First-principles data

Q: What does LAK on r2SCAN geometries give for an In atom (with a share of the trapped electrons; neighbours O at 2.10, 2.16 and 2.29 Å; nearest metal Ga at 2.80 Å; 1.72 Å from the defect) at an O vacancy holding one H (charge -1; as H on metal; the missing O was bonded to 1 In, 1 Ga and 1 Zn; nearest metals In at 1.7 Å, Ga at 1.8 Å, Zn at 2.1 Å, Zn at 2.8 Å and Ga at 3.1 Å) in melt-quenched amorphous InGaZnO$_4$ (quench rate 3 K/ps) (remark: such values missed their lab check, which had only other elements; a learned potential made the glass; metals trap two of the electrons, and in HSE06 such forms are almost never as stable as charge +1)?
A: The C_Q(¹¹⁵In) is -309 MHz and the EFG tensor asymmetry is 0.37.

Q: What does HSE06 on r2SCAN geometries give for an In atom (bonded to 4 O and 1 H; to 4 O without the defect; 1.99 Å from the defect) at interstitial H (charge -1; as H on metal; nearest metals In at 1.8 Å, In at 2.0 Å, In at 2.8 Å, In at 3.2 Å and In at 3.3 Å) in amorphous In2O3 (remark: such values missed their lab check, which had only other elements; a learned potential made the glass; usually not the lowest form at this charge)?
A: The C_Q(¹¹⁵In) is 176 MHz.